ordered Hf₀.₅Zr₀.₅TiMoN₃ [Pm, no. 6] / rSCAN (remark: doubtful: it includes the strain energy of another functional's geometry) / ΔE_mix vs. Pm ZrTiMoN₃ and Pm HfTiMoN₃: 0.859 meV atom⁻¹